Simulation summary

At the r²SCAN level, CoVHfSi₂ in I4̄m2, #119 (remark: doubtful: it relaxed to a cell whose proportions differ from the given one's by over 8%) shows an E_f of -0.03 eV per atom. According to LDA, Al₂CuNi₃ in P3m1, #156 has an E_f of -0.20 eV per atom. According to r²SCAN, NbPt2 in Immm has an E_f of -0.77 eV per atom. According to r2SCAN+D3(BJ), C24F16N2 in P21/c has an E_f of -0.71 eV per atom.